Simulation summary

Task: estimate the PBEsol result for Lu2S3O (Cm).
Answer: v_t (polycrystal) 2.231 km s⁻¹ and θ_D^el 277.8 K

Q: What does PET-OMat-S (machine-learned potential) give for Ta₂Ti₃WRu₆ (Immm)?
A: The v_t (polycrystal) is 2.663 km s⁻¹ and the θ_D^el is 359.1 K.

Q: What does PET-OMAD-S (machine-learned potential) give for Ti6CuRhPt4 (I4/mmm)?
A: The v_t (polycrystal) is 2.379 km s⁻¹ and the θ_D^el is 325.0 K.

Task: estimate the PET-OMAD-S (machine-learned potential) result for Pt9Ag5Au (Cm).
Answer: v_t (polycrystal) 1.780 km s⁻¹ and θ_D^el 239.6 K

Task: estimate the PET-MAD-S 1.6 (machine-learned potential) result for LiAgHgSiSe4 (Pc).
Answer: v_t (polycrystal) 1.562 km s⁻¹ and θ_D^el 178.8 K

Q: What does MACE-MPA-0 (machine-learned potential) give for ordered CaZn₀.₅Cd₀.₅As₀.₇₅P₀.₂₅ (Pm)?
A: The v_t (polycrystal) is 2.139 km s⁻¹ and the θ_D^el is 245.2 K.

Q: What does PET-MAD-S 1.6 (machine-learned potential) give for Rb₄NaAgLi₂Te₄ (I-42m)?
A: The v_t (polycrystal) is 1.624 km s⁻¹ and the θ_D^el is 166.8 K.

Task: estimate the PET-MAD-S 1.6 (machine-learned potential) result for Hf4Zr4C4N (C2/m).
Answer: v_t (polycrystal) 3.347 km s⁻¹ and θ_D^el 441.8 K

Q: What does r2SCAN give for ordered Mo₀.₅W₀.₅Co₂Ni (Cmmm)?
A: The v_t (polycrystal) is 3.356 km s⁻¹ and the θ_D^el is 496.2 K.

Task: estimate the PBEsol result for Pt5NiCu4 (P4/mmm).
Answer: v_t (polycrystal) 2.163 km s⁻¹ and θ_D^el 306.5 K

Q: What does MACE-MPA-0 (machine-learned potential) give for Na3LiS4 (C222)?
A: The v_t (polycrystal) is 2.339 km s⁻¹ and the θ_D^el is 262.7 K.

Q: What does PET-OMAD-S+D3(BJ) (machine-learned potential) give for Zn₅In₂Te₆Se₂ (Cm)?
A: The v_t (polycrystal) is 1.852 km s⁻¹ and the θ_D^el is 204.0 K.

Task: estimate the MACE-MPA-0 (machine-learned potential) result for Ru₆TaMo₅Ni₄ (Fmm2).
Answer: v_t (polycrystal) 2.900 km s⁻¹ and θ_D^el 402.9 K

Task: estimate the SevenNet-0 (machine-learned potential) result for Y₂ScGaC₂O₂ (P2/m).
Answer: v_t (polycrystal) 3.404 km s⁻¹ and θ_D^el 459.1 K

Task: estimate the PET-OMAD-S (machine-learned potential) result for ordered ScZr₁.₅Ti₀.₅NbC₄ (C2/m).
Answer: v_t (polycrystal) 5.020 km s⁻¹ and θ_D^el 727.8 K

Task: estimate the HSE06 result for Ga4B2N4AsP (Cm).
Answer: v_t (polycrystal) 4.596 km s⁻¹ and θ_D^el 665.4 K